[HSE] Ba4Mg4SbAs3F4 (P4mm): calculated band gap = 2.0 eV
[r²SCAN+U] orthorhombic CuTi2O5 (Cmcm): volume = 11 Å³ per atom
[r²SCAN+U+rVV10] Fe2Cr3O12 (C2/c): net magnetic moment = 0.0 μB per atom
[r²SCAN] orthorhombic SrCu2SiSe4 (001) (I222): surface energy = 0.3 J/m²
[r²SCAN] rhombohedral HfZrC (R3m): bulk modulus = 131 GPa
[r²SCAN+rVV10] orthorhombic CsHfZrTi4GaSi9Te2 (Pmmm): mean surface energy of the equilibrium shape = 0.58 J/m², share of the equilibrium shape on its main form of face = 74 %, flatness of the equilibrium shape = 5.36, elongation of the equilibrium shape = 1, sphericity of the equilibrium shape = 0.59, formation energy of a 5 nm particle = -0.559 eV per atom
[RPBE] triclinic Cu31S16 (011) (P1), slab: large: adsorption energy of H by RPBE = 0.13 eV
[r²SCAN+rVV10] trigonal ScAl2AsTe3 (P3m1): formation energy = -0.9 eV per atom
[r²SCAN+rVV10] tetragonal ZnInI3 (P4_2/nmc) (remark: with most of the surface rearranged): mean surface energy of the equilibrium shape = 0.18 J/m², flatness of the equilibrium shape = 1.48, elongation of the equilibrium shape = 1, sphericity of the equilibrium shape = 0.90, formation energy of a 5 nm particle = -0.519 eV per atom
[r²SCAN] BeSiB2P4 (I-4): formation energy = -0.4 eV per atom
[r²SCAN+rVV10] monoclinic AsSe2 (P2_1/c): calculated excess of a free layer's least direct gap over its band gap = 0.05 eV, depth of a free layer's highest filled level below the vacuum's = 5.22 eV, step in the vacuum level across a free layer = 0.00 eV, calculated excess of a free layer's band gap over the crystal's = 0.48 eV, net moment of a free layer = 0 μB per nm²
[revTPSS] hexagonal Zr3O (P6_222): net magnetic moment = 0.0 μB per atom